Calculated properties

PET-OMat-S (machine-learned potential) run on Ga2NiRh3 (No. 123) finished: C44 = 88.38 GPa, νH = 0.339, longitudinal wave speed cL in a polycrystal = 5.221 km/s, vt (polycrystal) = 2.579 km/s, elastic Debye temperature θD = 361.4 K
PET-OMat-S (machine-learned potential) run on CuNi2Pt4Co (No. 99) finished: C44 = 101.0 GPa, νH = 0.319